{"compound": "AlGaN₂", "space_group": "P3m1, no. 156", "method": "r2SCAN", "shear modulus [GPa]": 122, "Young's modulus [GPa]": 306}
{"compound": "rhombohedral Al₄C₃", "method": "r²SCAN+D4", "shear modulus [GPa]": 126, "Young's modulus [GPa]": 304}
{"compound": "C₂Cs₂Pt", "space_group": "P3̄m1, no. 164", "method": "r2SCAN", "shear modulus [GPa]": 16, "Young's modulus [GPa]": 41}
{"compound": "Ba₄HfO₆", "space_group": "R3̄c, no. 167", "method": "r²SCAN+rVV10", "shear modulus [GPa]": 42, "Young's modulus [GPa]": 108}
{"compound": "Li₁₈O₃₆PdTa₁₇", "space_group": "P3m1, no. 156", "method": "r2SCAN", "shear modulus [GPa]": 91, "Young's modulus [GPa]": 231}
{"compound": "KYMg17", "space_group": "R3m", "method": "r2SCAN", "shear modulus [GPa]": 24, "Young's modulus [GPa]": 58}
{"compound": "FeO₃Ti", "space_group": "P1̄, no. 2", "method": "r²SCAN+U+rVV10", "shear modulus [GPa]": 67, "Young's modulus [GPa]": 180}
{"compound": "Bi2Ir2O7", "space_group": "Fd-3m", "method": "PBEsol", "shear modulus [GPa]": 88, "Young's modulus [GPa]": 231}
{"compound": "Mo₄Si₅Ti₂", "space_group": "Ibam, no. 72", "method": "r2SCAN", "shear modulus [GPa]": 113, "Young's modulus [GPa]": 288}
{"compound": "tetragonal Mo₂N", "method": "r2SCAN", "shear modulus [GPa]": 92, "Young's modulus [GPa]": 252, "observed": "Mo2N (fcc, Fm-3m): Young's modulus 401 GPa (film, nanoindentation)"}
{"compound": "CuInMgTe₃", "space_group": "I4̄2d, no. 122", "method": "r²SCAN+rVV10", "shear modulus [GPa]": 18, "Young's modulus [GPa]": 47}
{"compound": "GdCo4Sn6", "space_group": "I-42m", "method": "r2SCAN", "shear modulus [GPa]": 56, "Young's modulus [GPa]": 143}
{"compound": "Cl₂Hg₂O₂Sr", "space_group": "P2₁/c, no. 14", "method": "r2SCAN", "shear modulus [GPa]": 19, "Young's modulus [GPa]": 50}
{"compound": "AlMgSc₃", "space_group": "Cmcm, no. 63", "method": "r2SCAN", "shear modulus [GPa]": 41, "Young's modulus [GPa]": 101}
{"compound": "Sb₃Te₆Y", "space_group": "P2₁/m, no. 11", "method": "r²SCAN+rVV10", "shear modulus [GPa]": 12, "Young's modulus [GPa]": 32}
{"compound": "HfN₄Ti₃", "space_group": "Pm3̄m, no. 221", "method": "r2SCAN", "shear modulus [GPa]": 190, "Young's modulus [GPa]": 467}
{"compound": "La2ReO5", "space_group": "I4/m", "method": "r2SCAN", "shear modulus [GPa]": 61, "Young's modulus [GPa]": 160}
{"compound": "Al₃NiSc₃Si₂", "space_group": "P6̄2m, no. 189", "method": "r2SCAN", "shear modulus [GPa]": 85, "Young's modulus [GPa]": 205}
{"compound": "Sb₃Se₆Y", "space_group": "R3m, no. 160", "method": "r2SCAN", "shear modulus [GPa]": 16, "Young's modulus [GPa]": 40}
{"compound": "MoNb₂O₈", "space_group": "P1, no. 1", "method": "r²SCAN+rVV10", "shear modulus [GPa]": 56, "Young's modulus [GPa]": 150}
{"compound": "NO₃Sr₂Ta", "space_group": "Immm, no. 71", "method": "r²SCAN+rVV10", "shear modulus [GPa]": 88, "Young's modulus [GPa]": 221}
{"compound": "CoNiTa₄", "space_group": "I422, no. 97", "method": "r2SCAN", "shear modulus [GPa]": 79, "Young's modulus [GPa]": 212}
{"compound": "ZnNi3B4O10", "space_group": "P1", "method": "r²SCAN+U", "shear modulus [GPa]": 58, "Young's modulus [GPa]": 153}
{"compound": "CeCrSbO6", "space_group": "P-31c", "method": "r²SCAN+U", "shear modulus [GPa]": 70, "Young's modulus [GPa]": 185}